Simulation summary

Mg₃In₂Ga₃ in C2/m, monoclinic by WC -> mean density of states in a window of roughly ±0.4 eV centred on E_F 0.388 states/eV per atom
Hf₁₂In₃Ga in P4/mmm, tetragonal, neutral Hf-site vacancy (site 5 of 5), pure-element reservoirs, 32-atom supercell by PET-MAD-S 1.6 (machine-learned potential) -> formation energy 2.0 eV
CaNiGa₂ in Cmcm, orthorhombic, (110) surface plane, 3.7 Å thick film by r2SCAN meta-GGA -> average nearest-neighbor distance 2.406 Å, film thickness (nucleus to nucleus) 2.574 Å, minimum distance between any two atoms 2.275 Å
Be₂HgZnS₄ in Cm, monoclinic, (010) surface plane, 9.2 Å thick film by r²SCAN+D4 -> conduction band minimum below the vacuum level 3.6 eV
In₃GaS₄ in Cm, monoclinic by MACE-MPA-0+D3(BJ) (machine-learned potential) -> shear modulus (VRH average) 21.27 GPa, Young's modulus (Voigt–Reuss–Hill average) 52.52 GPa, highest zone-center phonon frequency of the computed cell 319.5 cm-1, GaS–InS mixing energy (R3̄m endmembers as reference) 20.46 meV atom⁻¹, Poisson's ratio from the Hill-averaged bulk and shear moduli 0.235
Sc₂ZrO in P6₃/mmc, hexagonal by r2SCAN meta-GGA -> mean atomic volume 17 A^3/atom
Ti₄AlN₃ in P6₃/mmc, hexagonal, N-site B (site 2 of 2), dopant: B, 4.17% by PBEsol+DMFT -> largest persistent d-electron local moment in the paramagnet 0.087 Bohr magnetons, instantaneous d-shell moment (maximum over sites) 1.541 Bohr magnetons
Ga4Al2AsSb5 in C2, (100) surface, 12.8 Å film by DFT (PBEsol) -> VBM depth below vacuum 4.7 eV